We ran HISS on N substituting for O ($\mathrm{N_{O}}$) in HfSiO$_{4}$ (hafnium(IV) silicate) (I4$_{1}$/amd, no. 141) (total magnetic moment 0 μB for q = +5 and 1 μB for q = +4, metastable configuration at q = +4) (remark: it has rearranged away from the named sites; the same atoms are lower as another defect; an unsure charge correction; this method missed its lab check) and found that its transition level above valence band (+5/+4) is 2.46 eV and its transition level below conduction band (+5/+4) is 5.75 eV.
We ran HSE06 on Pd on Li's site in ferroelectric LiTaO3 (R3c) (remark: less sure for a partly filled d or f shell; a charge may not be stable; the host's gap is unsure) and found that its transition level above valence band (+3/+2) is 2.29 eV, its transition level below conduction band (+3/+2) is 3.14 eV, its transition level above valence band (+2/+1) is 2.34 eV and its transition level below conduction band (+2/+1) is 3.08 eV.
When In substituting for Si ($\mathrm{In_{Si}}$) in ZrSiO$_{4}$ (zirconium(IV) silicate) (I4$_{1}$/amd, no. 141) is calculated with r2SCAN with HSE06 band edges (remark: the carriers may be the host's own; a charge may not be stable; the host's gap may be too narrow; this method missed its lab check), the transition level above valence band (-1/-3) is 5.79 eV and the transition level below conduction band (-1/-3) is 0.65 eV.
When Au_i in amorphous HfSiO$_{4}$ (energetically preferred site of each cell, arithmetic mean over cells) is calculated with r2SCAN (remark: not checked against measurements; a learned potential made the glass), the transition level above valence band (+3/+2) is 0.21 eV, the transition level above valence band (+2/+1) is 0.42 eV and the transition level above valence band (+1/-1) is 2.61 eV.
We ran r2SCAN on the Si–Nb complex ($\mathrm{Si_{Hf}}$–$\mathrm{Nb_{Hf}}$) in monoclinic hafnium dioxide (M$_{tot}$ = 0 μ_B at q = +1, M$_{tot}$ = 1 μ_B at q = 0) (remark: this method missed its lab check) and found that its transition level above valence band (+1/0) is 3.43 eV and its transition level below conduction band (+1/0) is 1.16 eV.
We ran HISS on Bi substituting for Zn ($\mathrm{Bi_{Zn}}$) in zincite (zinc monoxide) (M$_{tot}$ = 1 μ_B at q = +2, M$_{tot}$ = 0 μ_B at q = +1) (remark: this method missed its lab check) and found that its transition level above valence band (+2/+1) is 0.83 eV and its transition level below conduction band (+2/+1) is 2.63 eV.
We ran HSE06 on the K–B complex ($\mathrm{K_{i}}$–$\mathrm{B_{Si}}$) in α-quartz silicon(IV) oxide (P3$_{2}$21, no. 154) (most stable configuration of each charge state) (remark: not checked against measurements) and found that its transition level above valence band (+1/0) is 1.47 eV.
When the Zn–C complex ($\mathrm{Zn_{Ga}}$–$\mathrm{C_{O}}$) in beta-gallia (most stable configuration of each charge state) is calculated with r2SCAN (remark: the pair may not be bound; its two charges lie on unlike sites or axes; not checked against measurements), the transition level above valence band (0/-1) is 2.23 eV, the pressure coefficient of the transition level's height above the valence band (0/-1) is 9 meV/GPa and the pressure coefficient of the transition level's depth below the conduction band (0/-1) is 36 meV/GPa.
When Nb substituting for Ga ($\mathrm{Nb_{Ga}}$) in GaAlSb$_{2}$ (P$\bar{4}$m2, no. 115) (alloy with an ordered atomic arrangement) is calculated with r2SCAN+rVV10 with HSE06 band edges (remark: spin-orbit coupling matters here, and is left out; less sure for a partly filled d or f shell; a charge may not be stable), the transition level above valence band (+1/0) is 0.08 eV and the transition level below conduction band (+1/0) is 1.01 eV.
When O substituting for As ($\mathrm{O_{As}}$) in cubic aluminium arsenide (M$_{tot}$ = 1 μ_B at q = 0, M$_{tot}$ = 0 μ_B at q = -1) is calculated with r2SCAN (remark: this method missed its lab check), the transition level above valence band (0/-1) is 1.26 eV and the transition level below conduction band (0/-1) is 0.55 eV.
We ran HSE06 on the B–Al complex ($\mathrm{B_{Si}}$–$\mathrm{Al_{Si}}$) in diamond cubic elemental silicon (M$_{tot}$ = 1 μ_B at q = -1, M$_{tot}$ = 0 μ_B at q = -2) (remark: the pair isn't bound at some charges) and found that its transition level above valence band (-1/-2) is 0.45 eV and its transition level below conduction band (-1/-2) is 0.69 eV.
When As on Ga's site in free-standing monolayer GaSe is calculated with r2SCAN+rVV10 (remark: an unsure charge correction; such values missed their lab check), the transition level above valence band (-1/-2) is 2.60 eV, the transition level below conduction band (-1/-2) is -0.01 eV and the transition level relative to the vacuum level (-1/-2) is -3.48 eV.
We ran r2SCAN+rVV10 on Zr adatom on a freestanding h-BN monolayer (remark: such values missed their lab check) and found that its transition level above valence band (+2/+1) is -1.63 eV, its transition level relative to the vacuum level (+2/+1) is -7.67 eV, its transition level above valence band (+1/0) is 1.92 eV and its transition level relative to the vacuum level (+1/0) is -4.12 eV.
When the C–B complex ($\mathrm{C_{N}}$–$\mathrm{B_{Si}}$) in beta-trisilicon tetranitride (P6$_{3}$/m, no. 176) (N site with Si coordination number 3 and average bond distance 1.73 Å, supercell moment 0 μB for charge 0, 1 μB for charge -1) is calculated with DD-r2SCAN, the transition level above valence band (0/-1) is 1.95 eV and the transition level below conduction band (0/-1) is 5.00 eV.
When Br substituting for O ($\mathrm{Br_{O}}$) in rhombohedral lithium metaniobate (R3c, no. 161) is calculated with G0W0@r2SCAN + r2SCAN relaxation energies (remark: an unsure finite-size correction; the host's gap is unsure; not converged with the cell's size; not checked against measurements), the transition level above valence band (+7/+5) is 1.02 eV.
When Cl substituting for O ($\mathrm{Cl_{O}}$) in cuprite (dicopper oxide) (total magnetic moment 1 μB for q = 0 and 0 μB for q = -1, metastable configuration at q = 0) is calculated with HISS (remark: it has rearranged away from the named sites; one charge is never the lowest (negative U); this method missed its lab check), the transition level above valence band (0/-1) is 0.94 eV and the transition level below conduction band (0/-1) is 1.92 eV.